Calculated properties

BaPt5 (P6/mmm) (+0.75% biaxial strain parallel to (0001)) was studied in r2SCAN, where its lattice parameter a equals 5.625 Å, its length of lattice vector c equals 4.287 Å, its calculated density equals 15.73 g/cm^3, its ⟨d_NN⟩ equals 2.782 Å, its minimum first-shell distance around Pt equals 2.689 Å and its longest Pt–X distance (X = first-shell neighbor) equals 2.813 Å. As measured, unstrained BaPt5 (CaCu5 type, P6/mmm) has a = 5.505, c = 4.342 Å (quenched high-temperature phase) and a density of 16.21 g/cm³ (X-ray density, X-ray powder diffraction).
Within PBEsol, Nb2AlC MAX phase (+1.6% (11-20) biaxial strain, out-of-plane dimension fixed) is found to have an electronic DOS in a window of about ±0.2 eV centered on the Fermi energy of 0.415 states/eV per atom, a strain-induced change in total energy of 9.647 meV atom⁻¹ and a mean in-plane stress (negative in compression) of 6.545 GPa.